First-principles data

compound  system  method  remark  ZPE-uncorrected reaction energy (electronic energies only) [eV]  Gibbs free energy of reaction at 200 °C and 1 bar partial pressure of each gas [eV]  Gibbs free energy of reaction at 300 °C and 1 bar partial pressure of each gas [eV]  Gibbs free energy of reaction at 400 °C and 1 bar partial pressure of each gas [eV]
reaction Ni(iPr-dad)2(g) + 1/2 CH3OH(g) + 12 O2(g) → Ni(s) + 12 CO2(g) + 4 HCN(g) + 1/2 CO(g) + 15 H2(g)  iPr-dad: 1,4-diisopropyl-1,4-diazabutadiene  r²SCAN+rVV10//rev-vdW-DF2  this method missed its lab check, putting depositions too far uphill  -34.36  -48.55  -50.89  -53.26
reaction Ti(N(CH3)2)3Cp(g) + [AlI3]2(g) + 3 H2(g) → TiAl(s) + AlCp(g) + 3/2 HN(CH3)2(g) + 3/2 CH3NCH2(g) + 6 HI(g)  -  RPBE//rev-vdW-DF2  this method missed its lab check, putting depositions too far uphill  8.85  4.74  3.96  3.20